Task: estimate the PBE0-D3(BJ) on r2SCAN+rVV10 geometries result for one CH4 molecule in porous organosilicate glass (SiCOH) with two methyl groups to three Si (modelled as Si27C18O45H54) (at one cell's bottleneck, centred 3.16 Å from the nearest atom of the undisturbed glass, closest contact H to H 2.90 Å) (remark: not checked against measurements; the glass is a bond-switching model).
Answer: barrier to permeation (highest point of the easiest path through the glass, relative to the free gas) -0.16 eV and barrier to diffusion (highest point of the easiest path through the glass, relative to the lowest site) 0.06 eV

Task: estimate the r2SCAN on r2SCAN+rVV10 geometries result for one NO molecule in densified amorphous SiO2 network (passing through one cell's bottleneck ring (8 Si, 8 O), centered 2.05 Å from the nearest glass atom before insertion, nearest contact O···O = 2.46 Å) (remark: not checked against measurements; the glass is a bond-switching model; the search can miss sites where the gas takes an electron or reacts).
Answer: barrier to permeation (highest point of the easiest path through the glass, relative to the free gas) 1.86 eV and barrier to diffusion (highest point of the easiest path through the glass, relative to the lowest site) 1.75 eV